compound  system  theory  remark  result
uncovered (110) surface of TiO2 with the rutile structure  ordered monolayer of the amine C6H7N (R-NH2 → RNH2*, R = phenyl), molecules packed at 3.49 per nm², 2 to a cell  r2SCAN+rVV10 on rev-vdW-DF2 geometries  this kind of calculation missed its lab check; sensitive to the slab's thickness; such changes were mostly too negative  change in work function on coating (the step in the vacuum level, with no band bending) -1.87 eV
fcc Cu with interstitial N at its Σ5 (210)[001] symmetric tilt grain boundary  GB area per N atom 0.14 nm², pulled perpendicular to the GB at 0 K with Poisson contraction suppressed, GBs spaced 12 Å apart in a 30-site bicrystal of minimum transverse size 3.6 Å, strain referred to the length L0 of the pure bicrystal  r²SCAN  -  distance between the Cu-N neighbours that the load stretches most (at 0% strain) 2.06 Å; radius of the largest void, to the nearest nucleus (at 0% strain) 2.1 Å
a-GaZnO (Ga:Zn = 2:1)  O atom (neighbours Ga at 1.82 Å (which has 4 O), Ga at 1.94 Å (4 O), Ga at 1.95 Å (4 O); 1.69 Å from the defect) at an O vacancy (charge +2; the missing O was bonded to 2 Ga and 1 Zn; nearest metals Ga at 1.9 Å, Ga at 2.1 Å, Zn at 2.5 Å, Ga at 3.4 Å and Ga at 3.5 Å), broadened by 1 eV, energy scale aligned to the experimental peak of ZnO  LAK with a full core hole on r2SCAN geometries  not checked against measurements; a learned potential made the glass  peak cross-section of the O K-edge absorption (1st of 3 peaks) 1.61 Mb; peak cross-section of the O K-edge absorption (2nd of 3 peaks) 0.80 Mb; peak cross-section of the O K-edge absorption (3rd of 3 peaks) 0.50 Mb
aqueous cleavage of the Si-Sb bond of SiH2(OH)-SbH2 (a cluster model of antimony-doped silicon) by acid hydrolysis with H3O⁺  3 extra explicit H2O, [etchant] = 1 M, associative pathway  B3LYP-D4/C-PCM  this method missed its lab check; probably too high, as the hydronium must stay beside the bond  Gibbs energy rise at 25 °C (between the two points that set ωB97M-V's barrier) 99.1 kJ/mol
the gas-phase dissociative electron attachment e⁻ + Se(OH)(OtBu) → Se(OH) + OtBu⁻  -  PBE0-D3(BJ)//ωB97X-D3(BJ)  not checked against measurements  thermochemical threshold energy at 0 K 0.73 eV
pristine (0001) facet of Co  ordered monolayer of the thiol C12H10S (R-SH → RS* + ½ H2, R = biphenyl-4-yl), molecules packed at 3.81 per nm², 2 to a cell  r2SCAN+rVV10 on rev-vdW-DF2 geometries  not checked against measurements; uncertain by about 0.2 μB  change in the ferromagnetic slab's spin moment on coating 0.0 μB per molecule
AlCl2* → AlCl* + Cl* on P-precovered Al/Co-terminated CoAl(110) (5.5 P/nm²)  0.91 nm² surface supercell  harmonic transition-state theory on rev-vdW-DF2  this method missed its lab check on clean surfaces' barriers; the program warned about an electronic state; the saddle has no imaginary mode on a rigid slab; the surface itself rearranges  log10 of the forward rate constant in s⁻¹ (200 °C) 1.7; log10 of the forward rate constant in s⁻¹ (300 °C) 3.5; log10 of the forward rate constant in s⁻¹ (400 °C) 4.8
amorphous oxide with a metal composition of In:Ga:Zn = 2:1:2  Zn atom (neighbours O at 1.92, 2.00 and 2.02 Å; H at 1.63 Å; nearest metal In at 3.05 Å; 1.63 Å from the defect) at an O vacancy holding one H (charge +1; as H on metal; the missing O was bonded to 3 In and 1 Zn; nearest metals In at 1.8 Å, Zn at 2.0 Å, In at 2.2 Å, Ga at 3.5 Å and Zn at 3.7 Å)  LAK on r2SCAN geometries  such values missed their lab check; a learned potential made the glass; includes a lasting rearrangement of the glass  quadrupole coupling C_Q of ⁶⁷Zn 18.0 MHz; field-gradient asymmetry η 0.72